Calculated properties

Crystal & Symmetry & System & Method & Remark & Result \\
\hline
trigonal Ni$_2$Mo$_3$Nb$_4$ & P$\bar{3}$m1 & - & MS-PBEl & - & D(E) averaged from about 0.2 eV below to about 0.2 eV above E$_F$ 1.092 states/eV per atom \\
rhombohedral ordered In$_{0.8}$Al$_{0.2}$P$_{0.2}$Sb$_{0.8}$ & R3m & - & HSE & - & D(E) averaged from about 0.2 eV below to about 0.2 eV above E$_F$ 0.021 states/eV per atom \\
cubic RuTi$_3$ & Fm$\bar{3}$m & at p = 10 GPa & HSE & doubtful: the k-mesh, or the interpolation on it, may be too coarse & D(E) averaged from about 0.2 eV below to about 0.2 eV above E$_F$ 0.483 states/eV per atom; spin polarization ratio near the Fermi energy -0.68 % \\
tetragonal AgY$_4$Mg$_3$ & P4/mmm & (110) biaxial strain, ε = -1% & r²SCAN & - & D(E) averaged from about 0.2 eV below to about 0.2 eV above E$_F$ 0.965 states/eV per atom; energy relative to the unstrained structure 1.698 meV per atom; mean in-plane normal stress in the tension-positive convention -1.086 GPa \\
tetragonal CuNi$_2$Sb & P4/mmm & - & r²SCAN & - & D(E) averaged from about 0.2 eV below to about 0.2 eV above E$_F$ 0.713 states/eV per atom; mean Fermi velocity ⟨v$_F$⟩ 4.097 10⁵ m/s; isotropic shear modulus μ (Hill approximation) 56.86 GPa; polycrystalline Young's modulus (Hill) 152.9 GPa; elastic stiffness constant C$_{11}$ 238.8 GPa; elastic stiffness constant C$_{12}$ 112.1 GPa \\
Ti$_2$CSi MAX phase & - & - & r2SCAN+SOC & doubtful & D(E) averaged from about 0.2 eV below to about 0.2 eV above E$_F$ 0.365 states/eV per atom \\
Fe5Si & P-62m & -0.5% biaxial strain in the (0001) plane & GGA-PBEsol & - & D(E) averaged from about 0.2 eV below to about 0.2 eV above E$_F$ 1.137 states/eV per atom; spin polarization ratio near the Fermi energy 17.50 %; maximum atom-resolved spin moment 0.948 μ_B; E$_{MCA}$ (positive: easy axis, negative: easy plane) -0.011 meV per atom; magneto-crystalline anisotropy energy (MAE) per volume (positive values favour an easy axis) -0.174 MJ/m³; m$_L$ (most magnetic element) 0.022 μ_B \\
cubic RhMo$_3$ & Pm$\bar{3}$n & (110) biaxial strain, ε = +1.5% & BEEF-vdW & - & D(E) averaged from about 0.2 eV below to about 0.2 eV above E$_F$ 1.394 states/eV per atom; energy relative to the unstrained structure 7.696 meV per atom; mean in-plane normal stress in the tension-positive convention 5.359 GPa \\
hexagonal SnCoIn$_2$ & P6$_3$/mmc & - & WC & - & D(E) averaged from about 0.2 eV below to about 0.2 eV above E$_F$ 0.687 states/eV per atom; spin polarization ratio near the Fermi energy -5.49 %; maximum atom-resolved spin moment 0.725 μ_B \\
tetragonal AlCuPd$_2$ & P4/mmm & - & HSE & - & D(E) averaged from about 0.2 eV below to about 0.2 eV above E$_F$ 0.165 states/eV per atom; mean Fermi velocity ⟨v$_F$⟩ 7.372 10⁵ m/s \\
orthorhombic Hf$_5$C$_4$P & Immm & - & GAM & - & D(E) averaged from about 0.2 eV below to about 0.2 eV above E$_F$ 0.164 states/eV per atom \\
rhombohedral AlIn$_2$TiO$_6$ & R3 & - & GGA-PBEsol & - & D(E) averaged from about 0.2 eV below to about 0.2 eV above E$_F$ 0.393 states/eV per atom; spin polarization ratio near the Fermi energy 81.00 %; maximum atom-resolved spin moment 0.419 μ_B \\
rhombohedral Ga$_3$ZnCo$_4$ & R$\bar{3}$m & - & GGA-PBEsol & - & D(E) averaged from about 0.2 eV below to about 0.2 eV above E$_F$ 0.337 states/eV per atom \\
tetragonal PaAsTe & P4/nmm & - & WC & - & D(E) averaged from about 0.2 eV below to about 0.2 eV above E$_F$ 1.418 states/eV per atom \\
tetragonal MoTi$_4$HfSi$_4$ & P4/m & uniaxial strain ε = -2.4% along [110] & OFR2 & - & D(E) averaged from about 0.2 eV below to about 0.2 eV above E$_F$ 0.474 states/eV per atom \\
Co2C & Pnnm & -1.6% uniaxial strain along [001] & MVS & - & D(E) averaged from about 0.2 eV below to about 0.2 eV above E$_F$ 0.954 states/eV per atom \\
InGaNSb & P3m1 & - & LAK & doubtful: the k-mesh, or the interpolation on it, may be too coarse & D(E) averaged from about 0.2 eV below to about 0.2 eV above E$_F$ 0.264 states/eV per atom \\
rhombohedral NiPtF$_2$ & R$\bar{3}$m & (0001) biaxial strain, ε = +1.2% & r2SCAN+rVV10 & - & D(E) averaged from about 0.2 eV below to about 0.2 eV above E$_F$ 0.564 states/eV per atom; mean Fermi velocity ⟨v$_F$⟩ 3.302 10⁵ m/s; spin polarization ratio near the Fermi energy 2.10 %; maximum atom-resolved spin moment 1.701 μ_B; energy relative to the unstrained structure 2.666 meV per atom; mean in-plane normal stress in the tension-positive convention 2.660 GPa \\
tetragonal Li$_2$Co$_5$Fe & I4/mmm & - & GGA-PBEsol & - & D(E) averaged from about 0.2 eV below to about 0.2 eV above E$_F$ 0.939 states/eV per atom; spin polarization ratio near the Fermi energy -61.90 %; maximum atom-resolved spin moment 2.471 μ_B; E$_{MCA}$ (positive: easy axis, negative: easy plane) -0.009 meV per atom; magneto-crystalline anisotropy energy (MAE) per volume (positive values favour an easy axis) -0.137 MJ/m³; m$_L$ (most magnetic element) 0.047 μ_B \\
Nb2Ni & P4/nmm & - & r2SCAN+rVV10 & - & D(E) averaged from about 0.2 eV below to about 0.2 eV above E$_F$ 0.919 states/eV per atom \\
monoclinic ordered TiBr$_{1.5}$Cl$_{0.5}$I & Pm & - & rev-vdW-DF2 & - & D(E) averaged from about 0.2 eV below to about 0.2 eV above E$_F$ 0.760 states/eV per atom \\
rhombohedral SnHg$_4$S$_5$ & R$\bar{3}$m & using the Pb$_4$SnS$_5$ cell parameters & r²SCAN & - & D(E) averaged from about 0.2 eV below to about 0.2 eV above E$_F$ 0.349 states/eV per atom \\
1T-TaS$_2$ & - & uniaxial strain ε = -0.75% along [11$\bar{2}$0] & DFT-LDA & - & D(E) averaged from about 0.2 eV below to about 0.2 eV above E$_F$ 0.474 states/eV per atom; mean Fermi velocity ⟨v$_F$⟩ 5.568 10⁵ m/s \\
hexagonal Au$_2$Ba & P6/mmm & - & r2SCAN+SOC & - & D(E) averaged from about 0.2 eV below to about 0.2 eV above E$_F$ 0.338 states/eV per atom \\